Relaxed structures from a DFT study of B on In's site next to interstitial H in InP (F-43m)

They can include metastable forms, forms that only their symmetry keeps from distorting, and reference structures, such as a clean host or a free molecule. Many lattices were held, and may come from another functional. Learned potentials proposed many of the starting structures, and made any amorphous part.

A supercell with the defect (1 B, 1 H, 107 In and 108 P atoms, charge +1), relaxed in r2SCAN:
217
Lattice="0 0 17.7201 0 17.7203 0 -17.7203 0 0" pbc="T T T"
In -2.806 2.869 0.022
In -2.954 8.867 -0.001
In -5.938 11.783 0.001
In -0.004 11.82 0.004
In -8.853 14.767 -0.001
In -14.851 14.913 0.023
In -5.9 17.717 0.003
H -0.842 16.882 0.841
P -16.445 1.277 1.121
P -10.324 1.483 1.477
P -4.402 1.472 1.462
P -13.327 4.393 1.468
P -7.373 4.427 1.472
P -1.465 4.469 1.463
P -16.237 7.396 1.477
P -10.359 7.361 1.476
P -4.427 7.383 1.469
P -13.293 10.347 1.473
P -7.409 10.311 1.481
P -1.478 10.341 1.478
P -4.479 13.242 1.507
P -16.249 13.318 1.463
P -10.337 13.293 1.469
P -7.378 16.242 1.478
P -13.253 16.256 1.464
P -1.658 16.063 1.658
In -0.025 2.871 2.806
In -14.851 17.697 2.807
In -11.828 2.935 2.946
In -5.892 2.955 2.94
In -14.785 5.892 2.946
In -8.865 5.893 2.95
In -14.766 11.828 2.941
In -8.853 0.001 2.953
In -3.036 0.007 3.035
In -2.961 5.919 2.961
In -5.918 8.843 2.954
In -11.828 8.855 2.95
In 0.001 8.867 2.954
In -8.878 11.802 2.954
In -2.97 11.781 2.97
In -17.713 14.686 3.035
In -5.939 14.75 2.971
In -11.802 14.76 2.96
P -13.375 1.447 4.343
P -16.274 4.345 4.343
P -7.371 1.478 4.422
P -1.462 1.471 4.402
P -10.352 4.415 4.421
P -4.426 4.428 4.426
P -13.305 7.368 4.422
P -7.393 7.368 4.433
P -1.469 7.382 4.427
P -16.242 10.349 4.422
P -10.353 10.327 4.433
P -4.446 10.312 4.446
P -13.292 13.294 4.426
P -7.409 13.274 4.446
P -16.249 16.258 4.402
P -10.337 16.251 4.427
P -1.507 13.242 4.478
P -4.478 16.213 4.479
In -11.856 0.006 5.861
In -5.937 -0.001 5.937
In -14.781 2.94 5.876
In -8.861 2.948 5.897
In -2.94 2.955 5.892
In -17.714 5.864 5.861
In -11.816 5.904 5.903
In -5.911 5.896 5.91
In -2.954 8.843 5.918
In -14.772 8.859 5.897
In -8.868 8.852 5.907
In -11.825 11.81 5.91
In -5.92 11.8 5.92
In 0 11.783 5.937
In -14.766 14.779 5.893
In -8.878 14.766 5.918
In -2.97 14.75 5.939
In -0.004 17.716 5.9
P -16.247 1.473 7.374
P -10.354 1.465 7.358
P -4.422 1.478 7.371
P -13.304 4.416 7.361
P -7.386 4.416 7.385
P -1.473 4.428 7.373
P -16.255 7.366 7.358
P -10.344 7.376 7.386
P -4.434 7.368 7.393
P -13.304 10.335 7.385
P -7.396 10.325 7.396
P -1.481 10.312 7.408
P -16.242 13.298 7.371
P -10.353 13.287 7.393
P -4.446 13.274 7.409
P -13.293 16.248 7.373
P -7.409 16.239 7.409
P -1.478 16.242 7.379
In -14.764 0.004 8.849
In -17.716 2.956 8.849
In -11.811 2.954 8.843
In -14.766 5.909 8.843
In -8.881 0.004 8.881
In -2.954 0.001 8.853
In -5.897 2.949 8.861
In -8.859 5.901 8.859
In -2.95 5.893 8.864
In -17.715 8.839 8.881
In -11.819 8.861 8.859
In -5.907 8.852 8.868
In -14.772 11.822 8.861
In -8.868 11.813 8.868
In -2.954 11.802 8.877
In -11.828 14.77 8.865
In -5.918 14.767 8.878
In 0.001 14.767 8.853
P -13.283 1.476 10.325
P -1.477 1.483 10.324
P -16.244 4.437 10.325
P -10.333 4.422 10.333
P -13.298 7.387 10.333
P -7.386 7.377 10.344
P -10.344 10.334 10.344
P -1.469 13.293 10.338
P -16.237 16.244 10.324
P -4.427 16.251 10.338
P -7.358 1.465 10.353
P -4.422 4.416 10.352
P -1.476 7.362 10.358
P -4.433 10.327 10.352
P -16.255 10.362 10.354
P -13.305 13.298 10.352
P -7.393 13.287 10.352
P -10.359 16.244 10.359
In -17.705 0.016 11.781
In -11.835 0.007 11.835
In -2.947 2.936 11.828
In -14.743 2.977 11.782
In -8.844 2.954 11.81
In -17.713 5.886 11.835
In -11.802 5.919 11.801
In -5.904 5.904 11.816
In -14.766 8.877 11.811
In -8.859 8.861 11.819
In -2.95 8.856 11.827
In -11.816 11.817 11.816
In -5.91 11.81 11.824
In -14.785 14.774 11.828
In -8.865 14.77 11.827
In -2.961 14.76 11.802
In -5.862 0.006 11.856
In -17.714 11.859 11.856
P -16.227 1.493 13.255
P -10.325 1.475 13.283
P -13.279 4.441 13.279
P -7.361 4.416 13.304
P -1.468 4.394 13.326
P -16.245 7.395 13.283
P -10.333 7.387 13.298
P -4.422 7.368 13.304
P -7.385 10.335 13.304
P -1.472 10.347 13.293
P -13.304 10.359 13.304
P -10.352 13.299 13.304
P -4.426 13.294 13.292
P -7.373 16.248 13.293
P -13.327 16.252 13.327
P -1.464 16.257 13.252
P -4.343 1.446 13.375
P -16.274 13.377 13.375
In -11.782 2.976 14.744
In -14.743 5.939 14.743
In -8.85 0.004 14.764
In -14.776 0.059 14.775
In -17.662 2.945 14.775
In -5.876 2.94 14.78
In -8.844 5.909 14.766
In -2.947 5.892 14.784
In -17.716 8.871 14.764
In -11.811 8.877 14.766
In -5.897 8.859 14.771
In -14.781 11.844 14.781
In -8.861 11.824 14.771
In -2.94 11.828 14.766
In -11.828 14.774 14.784
In -5.892 14.78 14.765
In -0.025 14.914 14.85
In -2.806 17.698 14.851
P -13.255 1.493 16.227
P -7.374 1.473 16.247
P -10.325 4.437 16.245
P -16.227 4.465 16.227
P -13.283 7.395 16.245
P -1.477 7.396 16.237
P -16.247 10.347 16.247
P -4.422 10.349 16.242
P -7.371 13.299 16.241
P -1.462 13.318 16.249
P -10.324 16.244 16.237
P -4.402 16.259 16.249
P -4.343 4.345 16.274
P -7.358 7.367 16.255
P -10.354 10.362 16.255
P -13.375 13.377 16.273
P -1.119 1.275 16.445
P -16.445 16.599 16.443
B -17.296 0.421 17.299
In -11.782 0.015 17.705
In -14.776 2.945 17.661
In -8.849 2.955 17.716
In -17.705 5.939 17.704
In -11.835 5.885 17.713
In -5.861 5.864 17.714
In -8.882 8.839 17.716
In -14.764 8.871 17.716
In -11.856 11.859 17.714
In -3.036 14.685 17.713

A supercell with the defect (1 B, 1 H, 255 In and 256 P atoms, charge +1), relaxed in r2SCAN:
513
Lattice="0 0 23.6267 0 23.6271 0 -23.6271 0 0" pbc="T T T"
In -5.907 0 0
In -0.026 0.004 0.026
In -8.865 2.95 -0.002
In -11.817 5.903 -0.002
In -5.908 5.906 -0.001
In -0.002 5.903 0.002
In -20.673 8.856 0.002
In -14.77 8.855 -0.002
In -8.863 8.858 0.001
In -2.953 8.857 0
In -17.721 11.813 0
In -11.814 11.812 -0.001
In -5.909 11.811 0.001
In 0 11.809 0
In -20.673 14.76 0.003
In -8.864 14.767 0
In -2.957 14.764 0
In -17.716 17.694 0.026
In -11.817 17.718 0.002
In -5.911 17.72 0
In -0.007 17.713 0.007
In -20.681 20.666 0.021
In -8.864 20.675 0.002
In -2.96 20.674 0.003
P -22.142 1.478 1.468
P -16.245 1.476 1.47
P -10.362 1.467 1.451
P -4.429 1.478 1.473
P -19.19 4.428 1.47
P -13.301 4.42 1.462
P -7.388 4.429 1.473
P -1.476 4.425 1.476
P -22.15 7.379 1.475
P -16.253 7.358 1.451
P -10.341 7.379 1.474
P -4.431 7.381 1.476
P -19.196 10.335 1.475
P -13.292 10.333 1.473
P -7.385 10.335 1.476
P -1.477 10.333 1.477
P -22.151 13.285 1.479
P -16.243 13.291 1.473
P -10.34 13.289 1.476
P -4.433 13.288 1.477
P -19.201 16.228 1.492
P -13.296 16.245 1.476
P -7.387 16.244 1.477
P -1.482 16.238 1.482
P -22.159 19.188 1.488
P -16.242 19.205 1.468
P -10.342 19.197 1.475
P -4.436 19.196 1.479
P -1.492 22.146 1.492
P -19.194 22.153 1.474
P -13.292 22.157 1.471
P -7.385 22.151 1.475
In -8.871 0 2.943
In -11.817 2.951 2.947
In -14.77 5.904 2.947
In -17.72 8.85 2.943
In -20.672 0.003 2.954
In -14.769 0.002 2.951
In -2.961 0.004 2.961
In -23.621 2.954 2.953
In -17.718 2.951 2.951
In -5.908 2.955 2.95
In -20.671 5.905 2.951
In -8.861 5.907 2.952
In -2.952 5.904 2.952
In -11.814 8.859 2.952
In -5.907 8.86 2.953
In 0 8.857 2.953
In -20.673 11.81 2.956
In -14.765 11.812 2.95
In -8.861 11.814 2.953
In -2.954 11.812 2.954
In -17.717 14.759 2.961
In -11.816 14.768 2.952
In -5.909 14.767 2.954
In 0 14.764 2.957
In -20.673 17.717 2.96
In -14.767 17.726 2.953
In -8.864 17.721 2.953
In -2.956 17.721 2.956
In -17.717 20.675 2.954
In -11.815 20.677 2.951
In -5.911 20.674 2.956
In -0.003 20.674 2.96
P -19.195 1.477 4.428
P -13.291 1.476 4.427
P -7.388 1.475 4.423
P -1.473 1.478 4.429
P -22.147 4.43 4.43
P -16.244 4.429 4.427
P -10.341 4.428 4.425
P -4.43 4.429 4.43
P -19.196 7.382 4.428
P -13.293 7.38 4.425
P -7.384 7.382 4.429
P -1.476 7.381 4.431
P -22.151 10.334 4.432
P -16.246 10.332 4.424
P -10.338 10.336 4.429
P -4.431 10.336 4.431
P -19.197 13.284 4.436
P -13.291 13.29 4.43
P -7.384 13.289 4.431
P -1.477 13.288 4.433
P -22.151 16.242 4.435
P -16.243 16.248 4.43
P -10.34 16.244 4.431
P -4.433 16.243 4.433
P -19.195 19.199 4.429
P -13.29 19.2 4.43
P -7.387 19.196 4.432
P -1.479 19.196 4.436
P -22.148 22.153 4.429
P -16.243 22.153 4.428
P -10.339 22.152 4.428
P -4.436 22.151 4.436
In -17.72 0 5.904
In -11.814 0.001 5.904
In -5.912 0.001 5.912
In 0 0 5.907
In -20.672 2.952 5.906
In -14.766 2.954 5.903
In -8.86 2.953 5.903
In -2.95 2.955 5.908
In -17.719 5.906 5.903
In -11.815 5.906 5.903
In -5.906 5.907 5.906
In 0.001 5.906 5.908
In -20.674 8.857 5.908
In -14.767 8.86 5.903
In -8.86 8.86 5.906
In -2.953 8.86 5.907
In -17.719 11.808 5.912
In -11.813 11.814 5.906
In -5.907 11.813 5.907
In 0 11.811 5.909
In -20.673 14.764 5.911
In -14.765 14.77 5.908
In -8.861 14.767 5.907
In -2.954 14.767 5.909
In -17.721 17.721 5.907
In -11.814 17.722 5.908
In -5.909 17.72 5.909
In 0 17.72 5.911
In -20.675 20.672 5.906
In -14.768 20.675 5.906
In -8.863 20.674 5.908
In -2.956 20.674 5.911
P -22.151 1.477 7.382
P -16.243 1.477 7.38
P -10.337 1.475 7.381
P -4.424 1.475 7.388
P -19.197 4.432 7.38
P -13.291 4.429 7.382
P -7.382 4.429 7.381
P -1.473 4.429 7.388
P -22.149 7.379 7.388
P -16.245 7.384 7.381
P -10.338 7.382 7.381
P -4.43 7.382 7.384
P -19.197 10.331 7.389
P -13.292 10.339 7.381
P -7.383 10.337 7.383
P -1.476 10.335 7.385
P -22.151 13.288 7.387
P -16.246 13.297 7.388
P -10.338 13.291 7.384
P -4.431 13.289 7.384
P -19.196 16.246 7.385
P -13.292 16.247 7.388
P -7.385 16.244 7.385
P -1.477 16.244 7.387
P -22.149 19.198 7.388
P -16.243 19.197 7.382
P -10.341 19.199 7.388
P -4.432 19.196 7.387
P -19.196 22.151 7.38
P -13.288 22.151 7.38
P -7.389 22.15 7.389
P -1.475 22.151 7.385
In -20.675 -0.001 8.855
In -14.764 0.001 8.854
In -8.866 0.001 8.865
In -2.943 0 8.87
In -17.719 2.957 8.854
In -11.809 2.956 8.856
In -5.903 2.953 8.86
In 0.002 2.95 8.865
In -20.671 5.903 8.864
In -14.765 5.912 8.856
In -8.857 5.909 8.857
In -2.952 5.907 8.861
In -17.72 8.855 8.865
In -11.812 8.864 8.857
In -5.906 8.86 8.86
In -0.001 8.858 8.863
In -20.674 11.812 8.863
In -14.767 11.817 8.86
In -8.86 11.814 8.86
In -2.953 11.814 8.861
In -17.72 14.777 8.87
In -11.814 14.768 8.861
In -5.907 14.767 8.861
In 0 14.767 8.863
In -20.673 17.719 8.864
In -14.77 17.722 8.865
In -8.863 17.72 8.863
In -2.953 17.721 8.863
In -17.721 20.672 8.855
In -11.818 20.676 8.864
In -5.908 20.674 8.863
In -0.002 20.675 8.864
P -19.201 1.484 10.328
P -13.286 1.475 10.332
P -7.381 1.475 10.336
P -22.146 4.423 10.347
P -16.245 4.435 10.332
P -10.334 4.431 10.334
P -4.425 4.428 10.341
P -19.193 7.37 10.35
P -13.289 7.387 10.334
P -7.381 7.382 10.338
P -1.474 7.379 10.341
P -22.149 10.332 10.341
P -16.245 10.339 10.336
P -10.338 10.339 10.338
P -4.43 10.336 10.338
P -19.196 13.292 10.339
P -13.293 13.295 10.341
P -7.384 13.291 10.338
P -1.476 13.29 10.34
P -22.15 16.245 10.341
P -10.341 16.246 10.341
P -4.431 16.244 10.34
P -19.191 19.199 10.341
P -13.298 19.202 10.347
P -7.388 19.199 10.341
P -1.475 19.197 10.341
P -16.237 22.147 10.328
P -22.149 22.156 10.341
P -4.429 22.152 10.338
P -1.451 1.467 10.362
P -16.253 16.269 10.362
P -10.35 22.154 10.35
In -17.708 0.012 11.78
In -11.83 0.002 11.83
In -5.904 0.001 11.814
In -20.674 2.943 11.823
In -14.75 2.97 11.793
In -8.856 2.956 11.809
In -2.947 2.951 11.816
In -17.718 5.891 11.829
In -11.804 5.916 11.804
In -5.904 5.906 11.815
In 0.002 5.903 11.817
In -20.672 8.856 11.818
In -14.765 8.865 11.809
In -8.857 8.864 11.811
In -2.952 8.859 11.814
In -17.719 11.817 11.814
In -11.815 11.817 11.815
In -5.906 11.814 11.813
In 0.001 11.812 11.814
In -20.671 14.769 11.815
In -14.77 14.773 11.816
In -8.861 14.768 11.814
In -2.952 14.768 11.816
In -11.817 17.722 11.817
In -5.908 17.722 11.814
In -0.002 17.718 11.817
In -20.679 20.668 11.806
In -14.777 20.673 11.823
In -8.864 20.676 11.818
In -2.951 20.677 11.815
In -23.582 0.009 11.857
In -17.712 17.766 11.857
P -16.234 1.486 13.263
P -10.332 1.475 13.285
P -4.427 1.476 13.291
P -19.193 4.397 13.323
P -13.282 4.438 13.282
P -7.382 4.429 13.291
P -1.462 4.42 13.3
P -22.146 7.373 13.297
P -16.245 7.388 13.285
P -10.334 7.387 13.289
P -4.425 7.38 13.293
P -19.197 10.34 13.288
P -13.291 10.338 13.291
P -7.382 10.339 13.291
P -1.473 10.333 13.291
P -22.147 13.29 13.29
P -16.244 13.293 13.291
P -10.341 13.295 13.293
P -4.43 13.29 13.291
P -19.19 16.25 13.292
P -7.388 16.247 13.291
P -1.476 16.245 13.295
P -13.301 16.258 13.3
P -22.148 19.2 13.293
P -10.347 19.202 13.297
P -4.43 19.2 13.29
P -19.184 22.164 13.257
P -13.323 22.155 13.323
P -7.381 22.151 13.288
P -1.471 22.157 13.292
P -22.066 1.453 13.374
P -16.267 19.282 13.374
In -14.777 0.049 14.777
In -8.854 0.001 14.764
In -2.951 0.002 14.769
In -23.606 2.945 14.775
In -17.671 2.944 14.776
In -11.793 2.97 14.75
In -5.903 2.954 14.766
In -20.674 5.897 14.777
In -14.75 5.928 14.75
In -8.856 5.911 14.764
In -2.947 5.904 14.769
In -17.719 8.867 14.764
In -11.809 8.865 14.764
In -5.903 8.86 14.767
In 0.002 8.855 14.77
In -20.672 11.814 14.768
In -14.766 11.818 14.766
In -8.86 11.817 14.767
In -2.95 11.813 14.765
In -23.621 14.768 14.766
In -17.718 14.769 14.769
In -11.817 14.773 14.77
In -5.908 14.77 14.765
In -20.664 17.728 14.763
In -14.775 17.741 14.775
In -8.865 17.722 14.77
In -2.953 17.726 14.767
In -23.619 20.684 14.763
In -11.823 20.674 14.777
In -5.906 20.675 14.768
In -17.741 20.815 14.848
In -20.533 23.607 14.848
P -13.264 1.486 16.234
P -7.38 1.477 16.243
P -1.47 1.476 16.244
P -10.332 4.435 16.245
P -4.427 4.429 16.244
P -16.234 4.457 16.234
P -19.201 7.393 16.236
P -13.286 7.388 16.245
P -7.381 7.384 16.245
P -22.151 10.338 16.243
P -16.243 10.34 16.243
P -10.337 10.339 16.245
P -4.424 10.332 16.245
P -19.195 13.292 16.243
P -13.291 13.293 16.244
P -7.388 13.297 16.245
P -1.473 13.291 16.242
P -4.429 16.248 16.242
P -22.142 16.252 16.242
P -16.245 16.251 16.245
P -19.181 19.221 16.244
P -7.383 19.197 16.243
P -1.469 19.205 16.242
P -10.328 22.147 16.236
P -22.126 22.167 16.244
P -4.429 22.153 16.243
P -22.066 4.346 16.267
P -1.451 7.358 16.253
P -10.362 16.269 16.253
P -13.374 19.282 16.267
P -18.844 1.274 16.446
P -16.447 22.502 16.446
B -17.299 0.421 17.3
In -23.623 0 17.72
In -11.781 0.011 17.709
In -5.904 0 17.72
In -20.533 2.872 17.74
In -14.777 2.944 17.671
In -8.854 2.956 17.719
In -2.951 2.951 17.718
In -23.582 5.863 17.711
In -17.708 5.94 17.708
In -11.83 5.89 17.718
In -5.904 5.906 17.719
In -2.943 8.85 17.72
In -20.675 8.865 17.721
In -14.764 8.867 17.719
In -8.866 8.855 17.719
In -17.72 11.817 17.72
In -11.814 11.817 17.719
In -5.912 11.808 17.719
In 0 11.813 17.72
In -20.672 14.766 17.717
In -14.769 14.769 17.718
In -8.87 14.777 17.72
In -2.961 14.759 17.716
In -17.721 17.724 17.721
In -5.907 17.721 17.72
In -0.026 17.694 17.716
In -11.857 17.766 17.711
In -20.747 20.6 17.705
In -8.855 20.673 17.721
In -2.954 20.676 17.717
In -14.848 20.814 17.74
H -18.552 22.798 18.55
P -16.447 1.274 18.845
P -22.126 1.476 19.18
P -10.328 1.484 19.2
P -4.429 1.477 19.194
P -13.323 4.397 19.192
P -7.381 4.432 19.196
P -1.471 4.428 19.19
P -19.184 4.463 19.183
P -22.149 7.38 19.191
P -16.236 7.393 19.201
P -10.35 7.37 19.193
P -4.429 7.382 19.196
P -19.196 10.34 19.196
P -13.288 10.34 19.196
P -7.389 10.331 19.197
P -1.475 10.335 19.196
P -22.149 13.291 19.194
P -16.243 13.292 19.194
P -10.339 13.292 19.196
P -4.436 13.284 19.196
P -19.195 16.247 19.194
P -13.292 16.25 19.19
P -7.385 16.246 19.196
P -1.492 16.228 19.201
P -22.191 19.157 19.217
P -16.244 19.221 19.181
P -10.341 19.199 19.191
P -4.429 19.199 19.194
P -13.257 22.163 19.184
P -7.38 22.151 19.196
P -1.473 22.153 19.194
P -19.369 21.979 19.368
In -17.741 2.872 20.532
In -14.848 23.607 20.533
In -20.748 0.016 20.747
In -8.855 -0.001 20.675
In -2.954 0.003 20.672
In -11.823 2.943 20.673
In -23.62 2.957 20.663
In -5.906 2.952 20.672
In -20.68 5.914 20.679
In -14.777 5.897 20.674
In -8.864 5.903 20.671
In -2.951 5.905 20.67
In -17.722 8.865 20.675
In -11.818 8.856 20.671
In -5.908 8.857 20.674
In -0.002 8.856 20.672
In -20.675 11.814 20.675
In -14.768 11.814 20.672
In -8.863 11.812 20.674
In -2.956 11.81 20.673
In -17.717 14.766 20.672
In -11.815 14.769 20.67
In -5.911 14.764 20.673
In -0.003 14.76 20.673
In -20.681 17.699 20.681
In -14.763 17.728 20.663
In -8.864 17.719 20.672
In -2.96 17.717 20.673
In -17.704 20.601 20.747
In -11.806 20.668 20.679
In -5.907 20.672 20.675
In -0.021 20.666 20.681
P -19.181 1.476 22.126
P -13.374 1.453 22.066
P -1.468 1.478 22.142
P -16.267 4.346 22.065
P -22.148 4.428 22.147
P -10.347 4.423 22.145
P -4.43 4.43 22.147
P -19.191 7.379 22.148
P -13.298 7.373 22.145
P -7.388 7.379 22.149
P -1.475 7.379 22.15
P -22.149 10.332 22.149
P -10.341 10.332 22.149
P -19.195 13.291 22.148
P -13.29 13.29 22.147
P -10.342 16.245 22.15
P -16.242 16.252 22.142
P -13.293 19.2 22.148
P -7.388 19.198 22.149
P -16.244 22.167 22.126
P -10.341 22.156 22.148
P -4.429 22.153 22.148
P -7.382 1.477 22.151
P -16.243 10.338 22.151
P -4.432 10.334 22.151
P -7.387 13.288 22.151
P -1.479 13.285 22.151
P -22.159 16.232 22.159
P -4.436 16.242 22.151
P -19.217 19.157 22.19
P -1.488 19.188 22.159
P -22.191 22.13 22.19
In -17.72 -0.001 23.622
In -11.857 0.009 23.582
In -14.775 2.945 23.606
In -20.664 2.957 23.619
In -2.953 2.953 23.621
In -17.712 5.863 23.581
In -14.767 14.768 23.621
In -14.763 20.684 23.619
